DFT results

At the optB88-vdW level, orthorhombic Ti2HfCN2 (Imm2, #44) shows a density of states within about 0.4 eV of the Fermi energy of 0.345 states/eV per atom.
At the r2SCAN level, tetragonal BaNi2As2 shows a density of states within about 0.4 eV of the Fermi energy of 0.700 states/eV per atom.
At the r2SCAN level, N substituting for C (site 1 of 3) in trigonal ZrTa5C6 (P-3m1, #164) (1 in every 24 substituted) shows a density of states within about 0.4 eV of the Fermi energy of 0.286 states/eV per atom.
According to r2SCAN+rVV10, monoclinic HfTaC2 (Cm, #8) has a density of states within about 0.4 eV of the Fermi energy of 0.241 states/eV per atom.